First-principles data

| compound | symmetry | system | method | remark | result |
|---|---|---|---|---|---|
| silicon | - | Sc_i center, charge 0, spin 3/2, about Td symmetry, nucleus: Si with 4 Si at 2.34 to 2.35 Å, 4.54 Å from the atom with the most spin, mean of 12 alike | PBEsol on HSE06 geometries | the ground state is unsure; sensitive to the k-mesh; the isotropic part lacks core polarization | isotropic hyperfine interaction with the ²⁹Si nucleus -9.22 MHz; axial spin-dipolar term b of the ²⁹Si A-tensor (A∥ = a_iso + 2b) -0.06 MHz |
| sulfur incorporated at one Si lattice site 2.5 Å beneath the Si-terminated (112) surface of WSi2 (tetragonal) | - | - | rev-vdW-DF2 | - | Δz of S from the topmost clean-surface atoms (positive outward) -2.52 angstrom; S displacement from the ideal lattice site 0.05 angstrom; closest sulfur–tungsten contact distance 2.53 angstrom; closest sulfur–silicon contact distance 2.63 angstrom; Bader effective charge of S -0.83 e; maximum host-atom displacement 0.19 angstrom |
| amorphous 3:1:2 indium-gallium-zinc oxide | - | O atom (bonded to 2 In and 2 Zn; 3.55 Å from the defect) at interstitial H (charge -1; as H on metal; nearest metals Ga at 1.7 Å, In at 1.9 Å, Zn at 2.2 Å, Ga at 3.0 Å and In at 3.4 Å) | r²SCAN | not checked against measurements; a learned potential made the glass; the structure isn't a minimum in HSE06; usually not the lowest form at this charge; without the cell's charged background, about 0.2 eV higher per unit of positive charge; with the core hole its sign may differ | initial-state chemical shift of the O 1s binding energy from its mean in the defect-free film -0.10 eV; initial-state contribution to the O 1s binding energy shift, referenced to the same atom with no defect present 0.04 eV |
| am-In2O3 | - | In atom (bonded to 6 O at 2.13 to 2.18 Å), defect-free, quenched sample 1 | r²SCAN | such values missed their lab check, which had only other elements; a learned potential made the glass | ¹¹⁵In NMR quadrupolar coupling parameter C_Q -113 MHz; asymmetry parameter of the nuclear quadrupole interaction 0.65 |
| isolated system of one neutral rubidium atom and one neutral cesium atom | - | lowest electronic state found, relative to the separate atoms | scalar-relativistic Hartree-Fock | not checked against measurements | potential energy of interaction with the atoms 1.4 Å apart 76.52 eV; potential energy of interaction with the atoms 1.5 Å apart 57.23 eV; potential energy of interaction with the atoms 1.6 Å apart 42.69 eV; potential energy of interaction with the atoms 1.8 Å apart 24.01 eV; potential energy of interaction with the atoms 2 Å apart 13.80 eV; potential energy of interaction with the atoms 2.2 Å apart 8.077 eV |
| tantalum incorporated on the aluminum sublattice at the Σ5 (310) symmetric tilt grain boundary about [001] in CsCl-type RuAl | - | 1.18 solute atoms per nm² | r²SCAN | not checked against measurements; the solute's site lies off the boundary plane | segregation energy from the same sort of site in bulk RuAl (negative if bound) at the most stable site 0.32 eV |
| gas-phase dissociative ionization e⁻ + BH(NMe2)2 → B(NMe2)2⁺ + H + 2 e⁻ | - | - | ωB97M-V//ωB97X-D3(BJ) | not checked against measurements | thermodynamic threshold (T = 0 K) 9.38 eV |
| the reaction Al(C2H5)2(MeCp)* → Al(C2H5)2* + (MeCp)* on Al/Sc-terminated Al3Sc(111) | - | - | optB88-vdW//rev-vdW-DF2 | the same calculation in rev-vdW-DF2 missed its lab check | Ea from the adsorbed reactant 0.15 eV; Ea,app (from the gas-phase reactant) -1.60 eV |
| SiMe3Cl adsorbed on hydroxylated wurtzite ZnO(10-10), with 3.0 terminal OH, 3.0 bridging OH and 3.0 H2O per nm² | - | coverage 0.75 per nm², intact | HSE06-D3//r²SCAN+rVV10 | not checked against measurements; at best metastable, as a reacted form is lower in r2SCAN+rVV10 | adsorption energy, negative when adsorption is favourable -0.56 eV |
| reaction Cu(hfac)2* → Cu(CF3C(O)CC(CF3)O)(hfac)* + H* on Al-terminated θ-CuAl2(001) precovered with 15.9 Al per nm² | - | 1.83 nm² cell, hfac: hexafluoroacetylacetonate | r²SCAN+rVV10//rev-vdW-DF2 | the same calculation in rev-vdW-DF2 missed its lab check on clean surfaces' barriers; it may split as it lands; only an estimate, as no saddle converged | Ea from the adsorbed reactant 2.42 eV |
| gas-phase reaction Hf(NHMe)(OMe)3 → Hf(OMe)3 + NHMe | - | - | ωB97M(2)//PBE0-D3(BJ) | not checked against measurements | BDE at 298 K 396.9 kJ mol⁻¹ |
| InGaZnO4 (amorphous, quench rate = 270 K/ps) | - | In atom (bonded to 6 O; 3.80 Å from the defect) at an O vacancy (charge +2; the missing O was bonded to 1 In, 2 Ga and 1 Zn; nearest metals Ga at 2.1 Å, In at 2.2 Å, Ga at 2.3 Å, Zn at 2.4 Å and Ga at 3.6 Å) | HSE06 on r²SCAN geometries | such values missed their lab check, which had only other elements; a learned potential made the glass | ¹¹⁵In NMR quadrupolar coupling parameter C_Q -273 MHz |
| amorphous In-Ga-Zn oxide (In:Ga:Zn = 4:2:3) | - | 14 non-hydroxyl O atoms (those within 4 Å of the defect) at interstitial H (charge -1; as a hydroxyl; nearest metals Ga at 2.4 Å, Zn at 2.6 Å, Zn at 2.8 Å, In at 2.9 Å and Ga at 3.0 Å) | r²SCAN | not checked against measurements; a learned potential made the glass; metals trap two of the electrons, and in HSE06 such forms are almost never as stable as charge +1; without the cell's charged background, about 0.2 eV higher per unit of positive charge | average initial-state O 1s core-level binding energy shift relative to the same atoms in the defect-free structure 0.02 eV |
| hexagonal lanthanum oxide | - | Mn_La center, net spin 3 μB at charge +1 and 4 μB at charge 0, in a metastable form at charge +1 | HISS | one charge is never the lowest (negative U); may be a broken-symmetry spin state; the host also self-traps holes; from an extrapolated curve; such barriers missed their lab check, and real ones can be far lower | classical hole-capture energy barrier from the crossing of the configuration-coordinate curves, initial charge 0 0.00 eV |
| gaseous ZrF2(OH)2 | - | name: difluorodihydroxozirconium | binary-encounter-Bethe (BEB) theory on Hartree-Fock orbitals with an ωB97M-V threshold | not checked against measurements; Hartree-Fock's electronic state may differ from DFT's | 200 eV total electron ionisation (EI) cross-section 7.85 Å²; 500 eV total electron ionisation (EI) cross-section 5.10 Å²; 1000 eV total electron ionisation (EI) cross-section 3.22 Å² |
| amorphous SiO2 film surface with an areal OH density of 4.1/nm² | - | (1-ethyl-1,4-cyclohexadiene)(ethylbenzene)ruthenium adsorbed on a full inhibitor layer of butylphosphonic acid (bound by BuPO3H2 + OH* → PC4H10O3* + H2O; 3.4 per nm²), less one molecule per cell,, 1.45 nm² cell | transition-state theory on HSE06-D3(BJ)//r²SCAN+rVV10 | not checked against measurements; one patch of a glass that a learned potential made; the slab has a lower form; with estimated vibrations | molecular desorption activation energy from the local Arrhenius slope at 250 °C 0.96 eV; lg(k_des/s⁻¹), molecular desorption, T = 150 °C 7.6; lg(k_des/s⁻¹), molecular desorption, T = 250 °C 9.8; lg(k_des/s⁻¹), molecular desorption, T = 350 °C 11.3 |
| the reaction Ir(CH2CHCH2)* → Ir(CH2CHCH)* + H* on Si-terminated IrSi(011) (axes b < a < c) | - | - | harmonic transition-state theory on RPBE//rev-vdW-DF2 | the barrier may be too low, as DFT didn't follow the whole path | log10 of the forward rate constant in s⁻¹ at 200 °C -3.5; log10 of the forward rate constant in s⁻¹ at 300 °C -0.7; log10 of the forward rate constant in s⁻¹ at 400 °C 1.2; log10(k_rev/s⁻¹) at 300 °C, per site at unit coverages 6.8 |
| gas-phase negative ion formation via e⁻ + RuHF2 → RuF2⁻ + H | - | - | CCSD(T)//ωB97X-D3(BJ) | not checked against measurements | thermodynamic threshold (T = 0 K) 0.30 eV |
| monoclinic hafnium oxide | - | Br_O center, charge +3, on the O site with 3 Hf at 2.04 to 2.14 Å, atom: O with 1 Br at 2.00 Å and 3 Hf at 2.16 to 2.31 Å, 2.0 Å from the defect | HSE06 ΔSCF on r²SCAN geometries | such values missed their lab check | O 1s BE shift referenced to the same crystallographic site in the pristine host 1.42 eV; O 1s core-level shift with respect to the site-averaged pristine bulk value 1.16 eV |
| an adlayer of NH2 on Ir(211) | - | 1.09 nm² cell | rev-vdW-DF2 | - | integral formation energy per adsorbate at 0.9 nm⁻², NH3(g)/H2(g) references -1.30 eV; integral formation energy per adsorbate at 3.7 nm⁻², NH3(g)/H2(g) references -1.05 eV; integral formation energy per adsorbate at 5.5 nm⁻², NH3(g)/H2(g) references -0.85 eV; integral formation energy per adsorbate at 7.3 nm⁻², NH3(g)/H2(g) references -0.62 eV; integral formation energy per adsorbate at 9.1 nm⁻², NH3(g)/H2(g) references -0.47 eV; integral formation energy per adsorbate at 11.0 nm⁻², NH3(g)/H2(g) references -0.37 eV |
| O2 interstitial in amorphous In-Ga oxide with a cation ratio of In:Ga = 3:1 | - | at a site beside a void where it rests at charge 0 as a triplet O2 molecule, with O bonded to In at 2.64 Å, and O bonded to In at 2.51 Å, In at 2.51 Å, Fermi level at the conduction band minimum, against O2 gas | DD-PBE0 | a learned potential made the glass; not checked against measurements, and a related check on crystals missed; without dispersion; one site in one model; includes a lasting rearrangement of the glass | E_f (q = -1) 0.00 eV; E_f (q = -2) -0.60 eV |
| HfCl4/hydroxylated anatase TiO2(001), terminal OH density 4.7 nm⁻² | - | coverage 0.78 per nm², intact | rev-vdW-DF2//r²SCAN+rVV10 | not checked against measurements; the real surface's reconstruction is left out | adsorption energy, negative when adsorption is favourable -0.96 eV |
| decomposition of surface-bound CH2CO to surface-bound CH2C and oxygen adatom on Mo(111) | - | - | harmonic transition-state theory on rev-vdW-DF2 | this method missed its lab check on barriers | log10 of the forward rate constant in s⁻¹ at 200 °C 9.2; log10 of the forward rate constant in s⁻¹ at 300 °C 9.9; log10 of the forward rate constant in s⁻¹ at 400 °C 10.4; log10(k_rev/s⁻¹) at 300 °C, per site at unit coverages -0.3; log10 of the fraction of gas-phase collisions with the surface that lead to reaction at 300 °C 0.0 |
| Σ13 (52-70)[0001] symmetric tilt grain boundary in hcp Ru | - | - | RPBE | not checked against measurements | work of separation 4.26 J m-2 |
| the gas-phase dissociation Ni(MeCp)(OH)⁻ → Ni(OH) + MeCp⁻ | - | - | ωB97M-V//ωB97X-D3(BJ) | not checked against measurements; the double hybrid and the other functionals disagree | fragmentation energy at 0 K 2.77 eV |
| a free-standing (110) film of 6 cation layers cut from tetragonal (P42/nmc) ZrO2 | - | indexed on a 3.6 × 3.6 × 5.2 Å cell, with 2 HCl taken up on each face per 26 Å² cell | r²SCAN+rVV10 | not checked against measurements; it may have no barrier to the lower form; only metastable | mean Bader charge of the cations in cation layer 1, counted inward from the surface and averaged over the two faces 2.64 e; mean Bader charge of the cations in cation layer 2, counted inward from the surface and averaged over the two faces 2.69 e; mean Bader charge of the cations in cation layer 3, counted inward from the surface and averaged over the two faces 2.68 e |
| the gas-phase reaction Ti(NMe2)3(OEt) → Ti(NMe2)2(OEt) + NMe2 | - | - | a collision-limit estimate on PBE0-D3(BJ) | not checked against measurements | log10 of the upper limit to the high-pressure-limit rate constant (s⁻¹) at 200 °C -13.6; log10 of the upper limit to the high-pressure-limit rate constant (s⁻¹) at 300 °C -7.7; log10 of the upper limit to the high-pressure-limit rate constant (s⁻¹) at 400 °C -3.6 |
| yttrium nickel silicide Y2Ni3Si5 | Ibam, #72 | r2SCAN structure, axes c < a < b | LAK | - | Sharvin conductance per unit area through the (111) plane 0.335 ×10¹⁵ S/m² |
| Ga-doped 3C-SiC (F-43m, 7.6×10²⁰ cm⁻³, 1.56% of C sites substituted) | - | periodic array of neutral dopants, at the undoped r2SCAN lattice, no spin-orbit coupling | TASK on r²SCAN geometries | not checked against measurements | computed mean energy of the lowest majority-spin impurity band in the gap (above the valence band edge) 0.75 eV; computed bottom of the lowest majority-spin impurity band in the gap (above the valence band edge) 0.58 eV; computed top of the lowest majority-spin impurity band in the gap (above the valence band edge) 1.21 eV; occupation of the lowest in-gap majority-spin impurity band 100 %; share on Ga of the lowest majority-spin impurity band in the gap 31 %; share on Ga's neighbors of the lowest majority-spin impurity band in the gap 25 % |
| V_O–NH complex near the a-SiO2/a-InGaZnO4 interface (model 2) | - | 6.6 Å into the amorphous InGaZnO4 from interface 1 | HISS | one site in one model; the passivant doesn't stay bonded at the defect; the same calculation in HSE06 missed its lab check | thermodynamic charge-state transition energy (+1/0) measured from the valence band top of amorphous InGaZnO4 1.32 eV |
| layered hexagonal Al0.75Sc0.25N doped with 16.7 cat% Y, held flat | - | clamped to the wurtzite phase's (0001) plane at -2% biaxial strain, one quasi-random Al28Sc12Y8N48 cell | r²SCAN+rVV10 | - | average volume per cation 22.02 Å^3; lattice parameter ratio c/a 1.435; mean in-plane stress (tensile positive) -28.1 GPa |
| cyclo[C(CH2CH3)CH2CH2CHCH] adsorbed on Co(0001) | - | - | r²SCAN+rVV10//rev-vdW-DF2 | the same calculation in rev-vdW-DF2 missed its lab check | formation energy referenced to gas-phase CH4 and H2 5.88 eV |